Within r2SCAN-D4//ωB97X-D3(BJ), the gas-phase dissociative electron attachment e⁻ + Hhfac → CF3C(OH)CC(O)CF3 + H⁻ (parent molecule: hexafluoroacetylacetone (enol)) (remark: not checked against measurements) is found to have a thermochemical threshold energy at 0 K of 4.16 eV. Within ωB97M-V//ωB97X-D3(BJ), the gas-phase dissociative electron attachment e⁻ + SiEt(OMe)3 → Si(OMe)3 + C2H5⁻ (remark: not checked against measurements) is found to have a thermochemical threshold energy at 0 K of 4.28 eV. the CF₃⁻ + FCO channel of dissociative attachment to CF₃COF in the gas phase (parent molecule: trifluoroacetyl fluoride) was studied in B2GP-PLYP-D3(BJ)//ωB97X-D3(BJ) (remark: not checked against measurements), where its thermochemical threshold energy at 0 K equals 2.05 eV. dissociative electron capture by CF₃CH=CHF in the gas phase to give CF₃CHCF⁻ and atomic hydrogen (parent molecule: (E)-1,3,3,3-tetrafluoropropene) was studied in B2GP-PLYP-D3(BJ)//ωB97X-D3(BJ) (remark: not checked against measurements), where its thermochemical threshold energy at 0 K equals 2.47 eV. Within CCSD(T)//ωB97X-D3(BJ), the gas-phase dissociative ionization e⁻ + GeMeI2 → GeI2⁺ + CH3 + 2 e⁻ (remark: not checked against measurements) is found to have a thermochemical threshold energy at 0 K of 10.35 eV. Within r2SCAN-D4//ωB97X-D3(BJ), the electron-impact fragmentation of GaCl₃(OH₂) gas into the cation GaCl₂(OH₂)⁺ and the atomic anion Cl⁻ (remark: not checked against measurements) is found to have a thermochemical threshold energy at 0 K of 7.79 eV. Within CCSD(T)//ωB97X-D3(BJ), the gas-phase ion-pair formation e⁻ + GaH(NMe3) → Ga(NMe3)⁺ + H⁻ + e⁻ (remark: not checked against measurements) is found to have a thermochemical threshold energy at 0 K of 6.89 eV. the ionizing electron–Mo(C₆H₆)₂ collision in the gas phase that yields the Mo(C₆H₆) cation, a neutral C₆H₆ fragment and 2 free electrons was studied in r2SCAN-D4//ωB97X-D3(BJ) (remark: not checked against measurements), where its thermochemical threshold energy at 0 K equals 9.34 eV. the gas-phase electron–GeClI₂ collision process yielding the GeI₂⁺ fragment ion, a neutral Cl atom and 2 free electrons was studied in r2SCAN-D4//ωB97X-D3(BJ) (remark: not checked against measurements), where its thermochemical threshold energy at 0 K equals 11.19 eV. Within r2SCAN-D4//ωB97X-D3(BJ), dissociative electron attachment to gas-phase MoSCl₄ yielding MoSCl₃⁻ + Cl (remark: not checked against measurements) is found to have a thermochemical threshold energy at 0 K of -0.54 eV. the gas-phase ion-pair formation e⁻ + PbH3 → PbH2⁺ (as loosely held pieces) + H⁻ + e⁻ was studied in CCSD(T)//ωB97X-D3(BJ) (remark: not checked against measurements), where its thermochemical threshold energy at 0 K equals 7.27 eV. the gas-phase dissociative electron attachment e⁻ + SiMe2I → SiMeI⁻ + CH3 was studied in B2GP-PLYP-D3(BJ)//ωB97X-D3(BJ) (remark: not checked against measurements), where its thermochemical threshold energy at 0 K equals 1.25 eV. the gas-phase dissociative electron attachment e⁻ + InMe2(PH3) → InMe(PH3)⁻ + CH3 was studied in r2SCAN-D4//ωB97X-D3(BJ) (remark: not checked against measurements), where its thermochemical threshold energy at 0 K equals 0.91 eV. the gas-phase dissociative electron attachment e⁻ + GeMe3(OPh) → GeMe2(OPh)⁻ + CH3 was studied in B2GP-PLYP-D3(BJ)//ωB97X-D3(BJ) (remark: not checked against measurements), where its thermochemical threshold energy at 0 K equals 1.42 eV. Within ωB97M-V//ωB97X-D3(BJ), the gas-phase dissociative electron attachment e⁻ + Mo(NtBu)Br → MoBr + NtBu⁻ (remark: not checked against measurements) is found to have a thermochemical threshold energy at 0 K of 4.16 eV. Within ωB97M-V//ωB97X-D3(BJ), the gas-phase dissociative ionization e⁻ + Hdmamp → CH2NMe2 + (CH3)2COH⁺ + 2 e⁻ (parent molecule: 1-dimethylamino-2-methyl-2-propanol) is found to have a thermochemical threshold energy at 0 K of 9.27 eV. Within B2GP-PLYP-D3(BJ)//ωB97X-D3(BJ), the gas-phase dissociative ionization e⁻ + CH2=C=O → CH2C + O⁺ + 2 e⁻ (parent molecule: ketene) (remark: this method's mean absolute error is over its lab check's limit) is found to have a thermochemical threshold energy at 0 K of 20.98 eV. Within r2SCAN-D4//ωB97X-D3(BJ), the gas-phase ion-pair formation e⁻ + GeCl3(NEtMe) → GeCl2(NEtMe)⁺ + Cl⁻ + e⁻ (remark: not checked against measurements) is found to have a thermochemical threshold energy at 0 K of 7.46 eV. Within r2SCAN-D4//ωB97X-D3(BJ), the gas-phase dissociative electron attachment e⁻ + Ir(PMe3) → Ir⁻ + PMe3 (remark: not checked against measurements) is found to have a thermochemical threshold energy at 0 K of 1.36 eV. Within ωB97M-V//ωB97X-D3(BJ), electron-impact polar dissociation of P(SH) gas to SH⁻ + P⁺ (remark: not checked against measurements; a ground state's spin is unsure) is found to have a thermochemical threshold energy at 0 K of 10.77 eV. the gas-phase dissociative ionization e⁻ + La(SMe)3 → La(SMe)2⁺ + SMe + 2 e⁻ was studied in ωB97M-V//ωB97X-D3(BJ) (remark: not checked against measurements), where its thermochemical threshold energy at 0 K equals 9.07 eV. Within PBE0-D3(BJ)//ωB97X-D3(BJ), the process BCl(OH)(g) + e⁻ → B(OH)(g) + Cl⁺(g) + 2e⁻ (remark: not checked against measurements) is found to have a thermochemical threshold energy at 0 K of 16.38 eV. Within r2SCAN-D4//ωB97X-D3(BJ), the ionizing electron–CF₃CH₂I collision in the gas phase that yields the CF₃ cation, a neutral CH₂I fragment and 2 free electrons (parent molecule: 1,1,1-trifluoro-2-iodoethane) is found to have a thermochemical threshold energy at 0 K of 12.86 eV. Within PBE0-D3(BJ)//ωB97X-D3(BJ), the gas-phase dissociative electron attachment e⁻ + SnS2 → SnS⁻ + S (remark: not checked against measurements) is found to have a thermochemical threshold energy at 0 K of 1.44 eV.